First-principles data

DFT (r2SCAN) run on Cd2SnSiAs4 (space group I-4, tetragonal) finished: modulus of elasticity in shear = 29 GPa, tensile modulus = 76 GPa
DFT (r2SCAN) run on Cu3AsSe4 (space group I-42m) finished: modulus of elasticity in shear = 26 GPa, tensile modulus = 70 GPa; vs experiment: shear modulus = 25.2 GPa (298 K, ultrasound), Young's modulus = 70 GPa (298 K)
DFT (PBEsol) run on PdBi (space group P21/c) finished: modulus of elasticity in shear = 27 GPa, tensile modulus = 76 GPa
r2SCAN+U run on GaMoF6 (space group R-3) finished: modulus of elasticity in shear = 32 GPa, tensile modulus = 74 GPa
DFT (r2SCAN) run on Ca3N2 (space group R-3c) finished: modulus of elasticity in shear = 41 GPa, tensile modulus = 105 GPa
r2SCAN+rVV10 run on zinc blende aluminum arsenide finished: modulus of elasticity in shear = 45 GPa, tensile modulus = 112 GPa; vs experiment: shear modulus = 42.4 GPa, Young's modulus = 116 GPa
DFT (r2SCAN) run on CaCuIn5 (space group P4/mmm) finished: modulus of elasticity in shear = 15 GPa, tensile modulus = 41 GPa
DFT (r2SCAN) run on YHf3N4 (space group R-3m, rhombohedral) finished: modulus of elasticity in shear = 162 GPa, tensile modulus = 401 GPa